Simulation summary

At the PBEsol level, Sc_Sr in ordered Sr0.5Ca0.5Ag in P4/mmm, No. 123 (1 in 8) shows a density of electronic states g(E) within roughly 0.4 eV on either side of the Fermi level of 0.672 states/eV per atom. According to HSE06, BiCa4OPt in I4mm, No. 107 has a density of electronic states g(E) within roughly 0.4 eV on either side of the Fermi level of 0.274 states/eV per atom. According to HSE06, Cd_Mg in Au6Mg2Pd in C2/m, No. 12 (1 in 8) has a density of electronic states g(E) within roughly 0.4 eV on either side of the Fermi level of 0.244 states/eV per atom. At the r2SCAN+D3(BJ) level, N_i^{0} in InMg8 in I4/mmm, No. 139 (27-atom cell) shows a density of electronic states g(E) within roughly 0.4 eV on either side of the Fermi level of 0.369 states/eV per atom. At the HSE06 level, C15 Cr2Nb shows a density of electronic states g(E) within roughly 0.4 eV on either side of the Fermi level of 0.670 states/eV per atom. At the HSE06 level, Ge substituting for Nb in WC-type NbN in P-6m2 (1 in 18) shows a density of electronic states g(E) within roughly 0.4 eV on either side of the Fermi level of 0.142 states/eV per atom. According to HISS, Ca2Ir3RhSn4 in P-4m2, No. 115 has a density of electronic states g(E) within roughly 0.4 eV on either side of the Fermi level of 0.366 states/eV per atom. At the PBEsol level, AgAu5HgPd2 in Cm, No. 8 shows a density of electronic states g(E) within roughly 0.4 eV on either side of the Fermi level of 0.345 states/eV per atom and a ΔH_mix relative to Pd2Au5Ag2 (C2/m) and Pd2Au5Hg2 (C2/m) of 1.858 meV atom⁻¹. At the r2SCAN level, N4VZr3 in R-3m, No. 166 (remark: doubtful: a missing or small moment may come from starting with too little spin, or none) shows a density of electronic states g(E) within roughly 0.4 eV on either side of the Fermi level of 0.503 states/eV per atom. According to BEEF-vdW, Au_Pt in Ge4Pd2Pt in R-3m, No. 166 (1 in 4) has a density of electronic states g(E) within roughly 0.4 eV on either side of the Fermi level of 0.361 states/eV per atom. According to HSE06, IrPtZr4 in P4/mcc, No. 124 has a density of electronic states g(E) within roughly 0.4 eV on either side of the Fermi level of 0.877 states/eV per atom. At the r2SCAN level, Al substituting for Si (next to 2 Ag and 1 Si) in Y3Ag2Si4 in C2/m (1 in 12) shows a density of electronic states g(E) within roughly 0.4 eV on either side of the Fermi level of 0.374 states/eV per atom. According to mBEEF, Ta4W3 in R-3m, No. 166 has a density of electronic states g(E) within roughly 0.4 eV on either side of the Fermi level of 0.837 states/eV per atom. At the PBEsol level, Ag_Ti (14-fold site) in ω-titanium (1 in 36) (remark: doubtful: the average over energy may be far from the value at the Fermi level itself, and can even change the other way) shows a density of electronic states g(E) within roughly 0.4 eV on either side of the Fermi level of 1.155 states/eV per atom. According to LDA, H_i^{0} in AlC2V3 in P63/mmc, No. 194 (48-atom cell) has a density of electronic states g(E) within roughly 0.4 eV on either side of the Fermi level of 0.528 states/eV per atom. At the PBEsol+SOC level, AlGaGe2Mn2 in Imma, No. 74 shows a density of electronic states g(E) within roughly 0.4 eV on either side of the Fermi level of 0.539 states/eV per atom, a largest local spin magnetic moment μ_spin of 2.161 Bohr magnetons and a max. abs. orbital moment on a single atom of 0.024 Bohr magnetons. At the PBEsol level, a neutral U-on-Pt antisite (next to 3 Al and 6 U) in UPtAl in P-62m (27-atom cell) shows a density of electronic states g(E) within roughly 0.4 eV on either side of the Fermi level of 1.724 states/eV per atom, a spin polarization near the Fermi level of 38.93 %, a total spin moment ms of the cell of 11.33 Bohr magnetons and a largest local spin magnetic moment μ_spin of 1.536 Bohr magnetons. At the rev-vdW-DF2 level, AuBiCa in Cmc21, No. 36 shows a density of electronic states g(E) within roughly 0.4 eV on either side of the Fermi level of 0.234 states/eV per atom. At the r2SCAN+rVV10 level, Sc2SiS in Cmcm shows a density of electronic states g(E) within roughly 0.4 eV on either side of the Fermi level of 0.478 states/eV per atom. According to BEEF-vdW, V_Ta^{0} (site 1 of 3) in C8Hf3NbTa4 in P2/m, No. 10 (32-atom cell) has a density of electronic states g(E) within roughly 0.4 eV on either side of the Fermi level of 0.235 states/eV per atom. At the LDA level, Ge4Hf2Ta3 in P21/c, No. 14 shows a density of electronic states g(E) within roughly 0.4 eV on either side of the Fermi level of 0.375 states/eV per atom. According to r2SCAN, Mn_Ti (site 1 of 4) in ordered Hf0.5Ti0.5C in R3m, No. 160 (8.33% Mn) has a density of electronic states g(E) within roughly 0.4 eV on either side of the Fermi level of 0.140 states/eV per atom, a spin polarization near the Fermi level of 3.14 %, a total spin moment ms of the cell of 2.804 Bohr magnetons and a largest local spin magnetic moment μ_spin of 2.767 Bohr magnetons. At the MS-B86bl level, V_Sc^{0} (site 3 of 3) in ordered ScTe0.25Se0.75 in Pmmm, No. 47 (32-atom cell) shows a density of electronic states g(E) within roughly 0.4 eV on either side of the Fermi level of 0.577 states/eV per atom. According to PBEsol+SOC, La3O7Rh in Cmcm, No. 63 has a density of electronic states g(E) within roughly 0.4 eV on either side of the Fermi level of 0.411 states/eV per atom, a largest local spin magnetic moment μ_spin of 0.954 Bohr magnetons and a max. abs. orbital moment on a single atom of 0.131 Bohr magnetons.